DFT results

When MgCu2SiSeS3 (No. 8) is calculated with DFT-r2SCAN (remark: signs depend on the cell's orientation), the ions' part of the Pockels coefficient (r42) is 0.62 pm/V, the ions' part of the Pockels coefficient (r51) is -0.44 pm/V, the ions' part of the Pockels coefficient (r33) is 0.12 pm/V, the ions' part of the Pockels coefficient (r13) is 0.03 pm/V, the ions' part of the Pockels coefficient (r53) is -0.07 pm/V and the ions' part of the Pockels coefficient (r23) is -0.02 pm/V.
We ran r2SCAN and r2SCAN+rVV10 on CaSr2P2 (No. 36) (remark: signs depend on the cell's orientation) and found that its ions' part of the Pockels coefficient (r23) is 1.59 pm/V, its ions' part of the Pockels coefficient (r13) is 1.14 pm/V, its ions' part of the Pockels coefficient (r42) is 0.59 pm/V, its ions' part of the Pockels coefficient (r33) is -0.56 pm/V and its ions' part of the Pockels coefficient (r51) is 0.40 pm/V.
We ran DFT-r2SCAN on ordered Hf0.5Ti0.5O2 (No. 18) (remark: signs depend on the cell's orientation) and found that its ions' part of the Pockels coefficient (r41) is 10.5 pm/V, its ions' part of the Pockels coefficient (r52) is 8.99 pm/V and its ions' part of the Pockels coefficient (r63) is 0.64 pm/V.
When HfSc2MgO6 (No. 146) is calculated with DFT-r2SCAN (remark: signs depend on the cell's orientation), the ions' part of the Pockels coefficient (r33) is 1.44 pm/V, the ions' part of the Pockels coefficient (r11) is -1.40 pm/V, the ions' part of the Pockels coefficient (r22) is -1.08 pm/V, the ions' part of the Pockels coefficient (r13) is -0.95 pm/V, the ions' part of the Pockels coefficient (r51) is -0.82 pm/V and the ions' part of the Pockels coefficient (r41) is -0.16 pm/V.